DFT results

| Crystal | Case | Method | Remark | C_Q(⁶⁷Zn) [MHz] |
|---|---|---|---|---|
| amorphous Ga-Zn-O with Ga:Zn = 1:5 | Zn atom (bonded to 4 O at 1.89 to 1.99 Å), defect-free, melt-quenched sample 4 | r2SCAN with semicore states | such values missed their lab check; a learned potential made the glass; the sign means little, as η is near 1 | -17.7 |
| amorphous In-Zn-O with In:Zn = 1:5 | Zn atom (bonded to 4 O; 3.59 Å from the defect) at interstitial H (charge +1; as a hydroxyl; nearest metals Zn at 2.4 Å, Zn at 2.5 Å, Zn at 2.5 Å, Zn at 2.6 Å and Zn at 2.6 Å) | HSE06 on r2SCAN geometries | such values missed their lab check; a learned potential made the glass; includes a lasting rearrangement of the glass | 12.8 |